Calculated properties

## bare Cu(100), surface Cu atom (bonded to 8 Cu, and to Ge of the adsorbate; level with the adsorbate-free surface's top heavy atom) beside reacted GeH4 (split into GeH3 (on Cu) and H (on Cu)), coverage 0.99 per nm²
r2SCAN+rVV10 results
remark: other products may be lower
smallest bonded Cu–Cu distance: 2.49 angstrom
largest bonded Cu–Cu distance: 2.61 angstrom
copper–germanium bond distance to the adsorbate: 2.49 angstrom

## ZnEt2 adsorbed on GaN(0001), with three F for every four top Ga atoms, molecular adsorbate, areal density 0.95 nm⁻²
r2SCAN+rVV10 results
remark: not checked against measurements; the slab has an unscreened polarization field; at best metastable, as a reacted form is lower in r2SCAN+rVV10; a bond of the surface opens
adsorption energy (negative if bound): -2.51 eV

## theta-aluminum oxide, complex of a N atom occupying an O lattice site and a N atom occupying an O lattice site, charge -1, spin 1/2, on the O site with 3 Al at a mean 1.79 Å and the O site with 3 Al at a mean 1.79 Å, about C2h symmetry, nucleus: O with 3 Al at 1.75 to 1.87 Å, 3.04 Å from the atom with the most spin, mean of 2 alike
r2SCAN on HSE06 geometries results
remark: this charge is never the stable one; in a test radical the isotropic part was over 25% off the all-electron value
¹⁷O isotropic hyperfine coupling constant: -3.19 MHz
¹⁷O dipolar hyperfine coupling T (A∥ = a_iso + 2T): -1.81 MHz

## clean Ir(111) surface, surface Ir atom (bonded to 9 Ir, and to C of the adsorbate; 0.1 Å above the adsorbate-free surface's top heavy atom) beside the adsorbed product of the step Ru(EtCp)2 → Ru(EtCp)* + EtCp*, 0.98 nm⁻² coverage
r2SCAN on r2SCAN+rVV10 geometries results
remark: the product may have lower forms
Ir Bader charge (ground state): 0.06 e
Bader charge on Ir in the core-hole state, including the charge of the hole: -0.11 e

## rutile TiO2 with 1 Pb for Ti and 2 interstitial H in 16 formula units, lowest arrangement found, stress-free, space group P1, the ideal rutile cell's axes a ≤ b
PBEsol results
remark: not checked against measurements; the rutile cell can't hold a distortion that may lower it; undoped rutile TiO2 comes out much too soft; includes local shifts around the defects
mean Ti polar displacement along the a axis: 0.009 angstrom
b component of the average Ti polar displacement: 0.038 angstrom
mean Ti polar displacement along the c axis: 0.011 angstrom

## one F atom on free-standing monolayer H-phase WS₂ with the closest cross-face pair of S vacancies
RPBE-D3(0) on r2SCAN+rVV10 geometries results
remark: r2SCAN+rVV10 missed the one such barrier measured; bonds of the sheet break open; only between two bound sites, not for getting free; partly strain, at r2SCAN+rVV10's lattice constant
activation energy for crossing the sheet from the site where it lands: 3.22 eV

## rutile titanium dioxide [No. 136], complex of a vacancy on the O sublattice and a Mg atom occupying a Ti lattice site, q = +1, S = 1/2, approximately C1 symmetry
r2SCAN on HSE06 geometries results
remark: this charge is never the stable one
total spin population on the Mg atoms: -0.01 electrons
total spin population on the O atoms: 1.07 electrons
total spin population on the Ti atoms: -0.07 electrons

## reaction NH₃* + F* → NH₂* + HF* on Mo(321) precovered with 10.8 F per nm², 1.11 nm² surface supercell
harmonic transition-state theory on r2SCAN+rVV10//rev-vdW-DF2 results
remark: the same calculation in rev-vdW-DF2 missed its lab check on clean surfaces' barriers; a lower minimum lies just before the saddle
base-10 logarithm of the per-site forward rate constant in s⁻¹ at 200 °C and unit coverages: 3.1
base-10 logarithm of the per-site forward rate constant in s⁻¹ at 300 °C and unit coverages: 4.7
base-10 logarithm of the per-site forward rate constant in s⁻¹ at 400 °C and unit coverages: 5.9

## bare GaAs (110) substrate, N atom (bonded to 2 C, and to Ga of the surface) of intact adsorbed Sn(NMe2)4, 0.74 nm⁻² coverage
PBEsol ΔSCF on r2SCAN+rVV10 geometries results
remark: its lab check passed, but had no case like this; partly dissociated, with a bond stretched by over 18%
E_B(N 1s) (adsorbate-free surface E_vac = 0, calibrated to one experimental line): 403.16 eV

## Cu2Al3 [P-3m1], free-standing 1.23 nm thick (11-20) film, 6 atomic layers, 300 K, current along [0001]
PBEsol on rescaled r2SCAN geometries results
remark: not checked against measurements
ballistic conductance per unit width for a Fermi level shift of -0.2 eV: 8.39 G₀/nm
ballistic conductance per unit width for a Fermi level shift of -0.1 eV: 8.34 G₀/nm
ballistic conductance per unit width for a Fermi level shift of +0.1 eV: 8.41 G₀/nm
ballistic conductance per unit width for a Fermi level shift of +0.2 eV: 8.50 G₀/nm

## alpha-quartz germania, complex of a F atom occupying an O lattice site and a F atom occupying an O lattice site, q = -1, S = 1/2, approximately C1 symmetry
PBEsol on HSE06 geometries results
remark: this charge is never the stable one
total spin population on the F atoms: 0.05 electrons
total spin population on the Ge atoms: 0.58 electrons
total spin population on the O atoms: 0.36 electrons

## amorphous indium zinc oxide with an atomic In:Zn ratio of 2:1, In atom (with a share of the trapped electrons; neighbours O at 2.05, 2.12 and 2.35 Å; nearest metal In at 2.77 Å; 2.67 Å from the defect) at interstitial H (charge -1; as a hydroxyl; nearest metals Zn at 2.4 Å, Zn at 2.5 Å, In at 2.7 Å, In at 2.8 Å and In at 3.0 Å)
r²SCAN results
remark: such values missed their lab check, which had only other elements; a learned potential made the glass; metals trap two of the electrons, and in HSE06 such forms are almost never as stable as charge +1; includes a lasting rearrangement of the glass
¹¹⁵In NQCC (C_Q): -440 MHz
η_Q: 0.74

## S-adsorbed Al(100) (θ = 3.1 S/nm², initially adsorbate-free surface), surface unit cell of 1.27 nm²
r2SCAN+rVV10 results
remark: a rebuilt layer, which a real surface needn't reach; from a provisional projection
average S–Al ICOHP of added S bonded to 3 Al: -4.66 eV
mean S-Al bond order (ICOBI) for added S bonded to 3 Al: 0.66

## CH₃CH₂I* → CH₃CHI* + H* on Ru(0001) with 0.6 p-cymene molecules per nm² preadsorbed, 1.59 nm² cell, cymene: p-cymene
RPBE//rev-vdW-DF2 results
remark: not checked against measurements
reaction energy with each species adsorbed separately: 1.77 eV

## gas-phase insertion NbH3Cp2 + SiCl2 → NbH2(SiHCl2)Cp2
PBE0-D3(BJ)//ωB97X-D3(BJ) results
remark: the same calculation in ωB97M-V missed its lab check on activation energies
activation enthalpy ΔH‡ at 298 K for the singlet pathway from isolated reactants: -57.1 kJ mol⁻¹

## wurtzite aluminum nitride [No. 186], Sb atom occupying a N lattice site, charge +2, spin 1, about Cs symmetry, nucleus: Al with 3 N at 1.85 to 1.86 Å and 1 Sb at 2.44 Å, 2.44 Å from the atom with the most spin
DD-PBE0 on HSE06 geometries results
e²qQ/h of ²⁷Al: 11.4 MHz
Voronoi spin population of the atom: 0.035 electrons